Computed values

a calculation of the electrons' pair interaction (RPA screening on LDA's bands, with Morel-Anderson retardation) run on Cu₇Ni₃ (C2/m) finished: μ* (ħω_ph = 25 meV) = 0.07
a calculation of the electrons' pair interaction (RPA screening on LDA's bands, with Morel-Anderson retardation) run on Sc₄Te₃ (Cmmm) finished: μ* (ħω_ph = 25 meV) = 0.17